Simulation summary

r²SCAN run on Zr2Ag (P4/nmm) finished: n(Zr 4d) per atom summed over filled states = 3.1, EF-referenced center of mass of the occupied Zr 4d partial DOS = -1.42 eV, n(Ag 4d) per atom summed over filled states = 9.7, EF-referenced center of mass of the occupied Ag 4d partial DOS = -5.42 eV
r²SCAN+rVV10 run on C10H5BrO3 (P-1) finished: C24 = -2.3 GPa, C25 = -1.0 GPa, C26 = 0.6 GPa, C34 = 5.6 GPa, C35 = -1.8 GPa, C36 = -2.0 GPa
r²SCAN run on HfTa5Mo4 (P4/mmm) finished: imaginary dielectric function ε2 (interband only) at 3 eV = 18, imaginary dielectric function ε2 (interband only) at 5 eV = 17
r²SCAN run on MgCu2Al (Fm-3m) finished: E_f = -0.19 eV per atom
r²SCAN run on Pd2Pt9Au (P4/mmm) finished: absolute local spin moment on Pd including SOC = 0.00 Bohr magnetons, absolute local spin moment on Pt including SOC = 0.00 Bohr magnetons, total spin mag. moment incl. SO coupling = 0.00 μB per formula unit
r²SCAN+rVV10 run on SrCl2·6H2O (P321) finished: average Bader volume of Sr = 16.2 Å³, average Bader volume of O = 18.0 Å³, average Bader volume of H = 2.2 Å³, average Bader volume of Cl = 32.1 Å³
r²SCAN+rVV10 shifted to the HSE06 gap run on C7H9LiO9S (P-1) finished: long-wavelength index of refraction = 1.73, electronic contribution to the dielectric constant = 3.01, RI at 589 nm = 1.78, birefringence Δn at long wavelengths = 0.390, birefringence at 589 nm = 0.459, Abbe's number = 20
r²SCAN run on CeAuSn (P6_3/mmc) finished: first-neighbor distance r(Au–Sn) = 2.72 Å, first-neighbor distance r(Ce–Au) = 3.39 Å
r²SCAN run on Zr6TiGa2 (P-62m) finished: reflectance (λ = 450 nm) = 49 %, reflectance (λ = 550 nm) = 56 %, reflectance (λ = 633 nm) = 58 %, reflectance (λ = 650 nm) = 59 %
r²SCAN run on Cu7Ag (C2/m) finished: C11 = 216 GPa, C12 = 137 GPa, C13 = 107 GPa, C22 = 180 GPa, C23 = 141 GPa, C33 = 203 GPa
r²SCAN run on Y3CoGa3 (C2/m) finished: E_f = -0.61 eV per atom
r²SCAN run on Sr2InAlO5 (Cmc2_1) finished: first-neighbor distance r(Al–O) = 1.74 Å, first-neighbor distance r(In–O) = 2.10 Å, first-neighbor distance r(Sr–O) = 2.51 Å
r²SCAN run on potassium graphite (Fddd) finished: L* value = 73, CIELAB a* (+ red, − green) = -2, colour coordinate b* = 86, C* (CIELAB color) = 86
r²SCAN run on Hf2SnN MAX phase finished: ε1 at 633 nm = 3.1, ε2 at 633 nm = 17
r²SCAN run on TiRh3 (P6_3/mmc) finished: ε1 at 633 nm = 20, ε2 at 633 nm = 40
r²SCAN run on Ca5In4Ga (P4/mmm) finished: n(In 5s) per atom summed over filled states = 1.6, EF-referenced center of mass of the occupied In 5s partial DOS = -5.30 eV, n(In 5p) per atom summed over filled states = 2.7, EF-referenced center of mass of the occupied In 5p partial DOS = -1.59 eV, n(Ga 4s) per atom summed over filled states = 1.6, EF-referenced center of mass of the occupied Ga 4s partial DOS = -5.83 eV
r²SCAN run on La3CrAl3Ge2 (P-62m) finished: E_f = -0.64 eV per atom
r²SCAN run on Zr2TiPd4As4 (Pm) finished: Zr 4d partial density of states at the Fermi level per eV per Zr atom = 0.16, Ti 3d partial density of states at the Fermi level per eV per Ti atom = 0.36, Pd 4d partial density of states at the Fermi level per eV per Pd atom = 0.065, As 4s partial density of states at the Fermi level per eV per As atom = 0.003, As 4p partial density of states at the Fermi level per eV per As atom = 0.068
r²SCAN run on IrPdIn2 (P4/mmm) finished: imaginary dielectric function ε2 (interband only) at 0.5 eV = 29, imaginary dielectric function ε2 (interband only) at 0.75 eV = 21, imaginary dielectric function ε2 (interband only) at 1 eV = 9.9, imaginary dielectric function ε2 (interband only) at 1.25 eV = 6.3, imaginary dielectric function ε2 (interband only) at 1.5 eV = 6.4, imaginary dielectric function ε2 (interband only) at 2 eV = 8.3
r²SCAN+rVV10 run on C10H10AuN2O2S8 (P2_1/c) finished: σ_abs/V for a small spherical nanoparticle in water at λ = 400–700 nm = 7.1 μm²/μm³, σ_abs/V for a small spherical nanoparticle in water at λ = 700–1350 nm = 1.5 μm²/μm³
r²SCAN run on Mg2Pd3Cu2 (C2/m) finished: n(Pd 4d) per atom summed over filled states = 9.6, EF-referenced center of mass of the occupied Pd 4d partial DOS = -3.01 eV, n(Cu 3d) per atom summed over filled states = 9.8, EF-referenced center of mass of the occupied Cu 3d partial DOS = -2.66 eV
r²SCAN run on La4RhAg (F-43m) finished: cell volume per atom = 29.5 Å^3/atom
r²SCAN run on CaPdAu6 (P4/mmm) finished: cell volume per atom = 18.1 Å^3/atom
r²SCAN run on Fe2Co4AlSi (R-3m) finished: average Bader charge of Fe = 0.34 e, average Bader charge of Co = -0.69 e, average Bader charge of Al = 1.95 e, average Bader charge of Si = 0.11 e
r²SCAN run on SbP4O12 (P-1) finished: n(Sb 5s) per atom summed over filled states = 1.3, barycentre of the filled part of the Sb 5s band referenced to the valence band edge Ev = -6.98 eV, n(Sb 5p) per atom summed over filled states = 1.1, barycentre of the filled part of the Sb 5p band referenced to the valence band edge Ev = -6.89 eV, n(P 3p) per atom summed over filled states = 1.1, barycentre of the filled part of the P 3p band referenced to the valence band edge Ev = -6.57 eV
r²SCAN run on TaNiRhIr (Pmmm) finished: average Bader volume of Ta = 11.8 Å³, average Bader volume of Ni = 11.0 Å³, average Bader volume of Rh = 15.1 Å³, average Bader volume of Ir = 17.5 Å³
HSE run on Ga4B6O15 (R3) finished: calculated Eg^dir = 6.89 eV, bandgap calculated with spin–orbit coupling (SOC) = 6.62 eV
r²SCAN+U+rVV10 run on MoF5 (C2/m) finished: [10−1] hole mass = 4.8 m_e
HSE run on HgInZrI6 (P312) finished: highest In on-site moment magnitude within atom-centered spheres = 0.24 Bohr magnetons, highest Zr on-site moment magnitude within atom-centered spheres = 0.20 Bohr magnetons
r²SCAN run on Cs2NaCrH6 (P-3m1) finished: first-neighbor distance r(Cr–H) = 1.76 Å, first-neighbor distance r(Na–H) = 2.28 Å, first-neighbor distance r(Cs–H) = 3.14 Å
r²SCAN+rVV10 run on Sr3LaBi4Cu2O12 (P1) finished: cell volume per atom = 15.6 Å^3/atom
r²SCAN+U shifted to the HSE06 gap run on Li3Mn3CrO8 (C2/m) finished: long-wavelength index of refraction = 2.21, electronic contribution to the dielectric constant = 4.89, RI at 589 nm = 2.40, birefringence Δn at long wavelengths = 0.322, birefringence at 589 nm = 0.424, optical absorption edge at 1 μm⁻¹ (direct transitions only) = 2.50 eV